Q: What does r2SCAN+rVV10 give for a surface W atom (bonded to 10 W, and to Ti of the adsorbate; level with the adsorbate-free surface's top heavy atom; one of 2 alike) beside the adsorbed product of the step Ti(NMe2)3* → Ti(NMe2)2* + NMe2* (earlier: Ti(NMe2)4 dissociates at its bond to NMe2) on clean (110) surface of tungsten (surface coverage 0.88 nm⁻²) (remark: the product may have lower forms)?
A: The shortest bond length W-W is 2.68 Å, the longest bond length W-W is 3.19 Å and the bond length W-Ti (to the adsorbate) is 2.63 Å.